Computed values

gas-phase reaction GaF3(OH2) → GaF3 + H2O
functional: ωB97M-V//PBE0-D3(BJ)
remark: this method missed its lab check
bond dissociation energy at 298 K (as an enthalpy): 101.5 kJ mol⁻¹
reaction free energy at 298 K and 1 bar: 65 kJ mol⁻¹
reaction free energy at 500 K and 1 bar: 39 kJ mol⁻¹
reaction free energy at 700 K and 1 bar: 15 kJ mol⁻¹

elementary step SiHF3* → SiF3* + H* on Si-terminated MoSi2(10-11) (hexagonal phase)
functional: r²SCAN+rVV10//rev-vdW-DF2
remark: not checked against measurements
reaction energy E_rxn, non-interacting separate adsorbates: -0.88 eV

amorphous In-Ga-Zn oxide (In:Ga:Zn = 4:1:1), In atom (bonded to 6 O; to 5 O without the defect; 3.49 Å from the defect) at interstitial H (charge -1; as a hydroxyl; nearest metals Zn at 2.3 Å, In at 2.5 Å, In at 2.6 Å, In at 2.6 Å and In at 2.8 Å)
functional: r2SCAN meta-GGA
remark: not checked against measurements; a learned potential made the glass; it may ionize in a larger cell; metals trap two of the electrons, and in HSE06 such forms are almost never as stable as charge +1; without the cell's charged background, about 0.2 eV higher per unit of positive charge; with the core hole its sign may differ
initial-state In 1s core-level binding energy shift relative to the In average in the defect-free film: 0.12 eV
initial-state ΔBE(In 1s) vs. the same atom without the defect: -0.08 eV

free-standing Hf0.5Zr0.5O2 slab (parent phase: polar orthorhombic Pca21, orientation: (011), cation layers: 8), polar axis: c, ordering: alternate Hf/Zr planes, surface substitution: O → 2 F, count on each face: 2 per 37 Å² cell
functional: LDA on r²SCAN+rVV10 geometries
remark: not checked against measurements; includes the effect of the field from its faces' net charge; rough, as the bare film leaves this phase
substitution energy per O replaced with 2 F, relative to the clean slab, with HF as reactant and H2O as by-product (negative if exothermic): -2.035 eV

a-InGaO (In:Ga = 3:1), O atom (bonded to 2 In and 1 Ga; 2.77 Å from the defect) at an O vacancy holding two H (charge 0; as two H on metals; the missing O was bonded to 1 In and 2 Ga; nearest metals Ga at 1.8 Å, In at 2.2 Å, Ga at 2.5 Å, Ga at 2.9 Å and Ga at 3.5 Å)
functional: r2SCAN meta-GGA
remark: not checked against measurements; a learned potential made the glass; with the core hole its sign may differ
initial-state O 1s core-level binding energy shift relative to the O average in the defect-free film: -0.48 eV
initial-state ΔBE(O 1s) vs. the same atom without the defect: 0.12 eV

bare Mo(110), C atom (bonded to O and 2 C, and to Mo of the surface; C-O 1.41 Å, C-C 1.47 to 1.51 Å, C-surface Mo 2.22 Å) of intact adsorbed hexafluoroacetylacetone (enol), coverage 0.89 per nm²
functional: RPBE ΔSCF on r²SCAN+rVV10 geometries
remark: not checked against measurements
core-level C 1s binding-energy shift (relative to C bonded to O and 2 C in gaseous Hhfac, 1.23, 1.43 and 1.54 Å from its heavy neighbours, after adding the adsorbate-free surface's work function): -4.23 eV

non-crystalline In–Ga–Zn oxide with [In]:[Ga]:[Zn] = 4:2:3, O atom (bonded to 1 In and 3 Zn; 3.41 Å from the defect) at interstitial H (charge +1; as a hydroxyl; nearest metals Zn at 2.3 Å, Zn at 2.6 Å, Zn at 2.7 Å, In at 2.8 Å and In at 2.8 Å)
functional: r2SCAN meta-GGA
remark: not checked against measurements; a learned potential made the glass; without the cell's charged background, about 0.2 eV higher per unit of positive charge; with the core hole its sign may differ
initial-state O 1s core-level binding energy shift relative to the O average in the defect-free film: -0.36 eV
initial-state ΔBE(O 1s) vs. the same atom without the defect: 0.15 eV

cubic Y2O3 (Ia-3), point defect F_i, at the global minimum of its migration energy profile
functional: HSE06 hybrid DFT
remark: a rival form or path lies close; not checked against measurements
lowest eigenvalue of the elastic dipole tensor in charge state -1, with the Fermi level at the VBM (positive for lattice expansion): 4.2 eV
elastic dipole P_mid (intermediate eigenvalue, positive for outward expansion of the crystal), charge -1, E_F = VBM: 6.3 eV
P_max(q = -1, E_F = E_VBM), largest eigenvalue of the elastic dipole tensor (positive = expansion): 6.3 eV

non-crystalline In–Ga–Zn oxide with [In]:[Ga]:[Zn] = 1:2:1, O atom (neighbours Ga at 1.81 Å (which has 4 O), Zn at 1.90 Å (3 O), In at 2.04 Å (5 O); 3.02 Å from the defect) at an O vacancy (charge +1; the missing O was bonded to 1 Ga and 3 Zn; nearest metals Zn at 1.8 Å, Zn at 1.8 Å, Zn at 2.1 Å, Ga at 2.7 Å and In at 3.5 Å)
functional: r2SCAN meta-GGA
remark: not checked against measurements; a learned potential made the glass; it may ionize in a larger cell; this form is never the stable one in HSE06
Fermi contact coupling A_iso of ¹⁷O: -67.3 MHz
smallest-magnitude principal value of the ¹⁷O hyperfine tensor: -61.5 MHz
oxygen-17 principal hyperfine parameter A of intermediate magnitude: -61.7 MHz
largest-magnitude principal value of the ¹⁷O hyperfine tensor: -78.7 MHz

ZnGaInO4 (P2/m), (V_Zn + H_i) complex, Ga and Zn ordered in rows, charge -1, Cs symmetry, local vibrational mode: the 2nd highest of 3, a bend or wag of H across its bond to O
functional: r2SCAN meta-GGA
harmonic isotopic shift on replacing ¹⁶O with ¹⁸O at a site 0.98 Å from the defect's H: -3.3 cm^-1

4-atom Ag nanocluster on the Si(100)-(2×1) surface whose dimer atoms are each terminated by one H, lowest-energy 2D structure, lying flat
functional: r²SCAN+rVV10
remark: the flat form isn't level
closest Ag···Ag contact within the cluster: 2.61 angstrom
d_min(H_surf): 1.91 angstrom
net Bader charge of the cluster: -0.02 e
net spin magnetization of the cluster by Hirshfeld partitioning: 0.0 μB
cluster/support interaction energy with the isolated cluster kept at its adsorbed geometry (positive for attraction): 2.57 eV

bare Rh(111), reaction WCl5 → WCl4* + Cl* (dissociative adsorption), 0.99 nm² cell
functional: r²SCAN+rVV10
remark: this method missed its lab check on barriers; r2SCAN+rVV10's magnetism here may be an artefact
ΔE‡ (from the adsorbed state): 0.16 eV
apparent barrier referenced to separated reactants: -4.42 eV
ΔE‡_rev: 0.35 eV

SiBrCl3/C54-TiSi2(131) (Si/Ti-terminated, axis convention a < b < c)
functional: rev-vdW-DF2
remark: this method missed its lab check on binding energies
adsorption Gibbs free energy ΔG_ads(T, p) at T = 200 °C and p = 10 Pa, harmonic approximation: 0.30 eV
adsorption Gibbs free energy ΔG_ads(T, p) at T = 300 °C and p = 10 Pa, harmonic approximation: 0.55 eV
adsorption Gibbs free energy ΔG_ads(T, p) at T = 400 °C and p = 10 Pa, harmonic approximation: 0.79 eV

1T-PtS2 monolayer, free-standing, with one top-side S point vacancy and one Ti atom, at the highest point of the minimum-energy path through the sheet
functional: r²SCAN+rVV10
remark: the spin state depends on the k-mesh; the top is a crossing of two electronic states
Hirshfeld spin moment of Ti: 1.22 μB
net magnetic moment (spin): 4 μB

intermediate in the aqueous cleavage of the Si-N bond of Si(OH)3-NHCH3 (a cluster model of SiCN) by HF with H3O⁺, 3 further explicit waters, etchant at 1 mol/L, its parts already together, associative path; at this point: adduct
functional: ωB97M-V/SMD//B3LYP-D4
Wiberg bond index (WBI) for the Si-N bond to the departing group: 0.42
IAO net charge q(Si) of the central atom: 1.91 e
q_IAO(leaving N): -0.62 e
WBI of the newly formed Si–F bond: 0.52

In2O3 (space group Ia-3) with 6.25% of the In atoms replaced by Hf (1.9×10²¹ cm⁻³), dopants: neutral and periodic, site neighbors: 6 O, lattice: undoped r2SCAN, site symmetry: 2, SOC: off
functional: LAK on r²SCAN geometries
remark: not checked against measurements; another form is close in energy, and other methods may prefer it
E_F relative to the CB edge (undoped host, equal number of excess electrons, jellium countercharge): 1.660 eV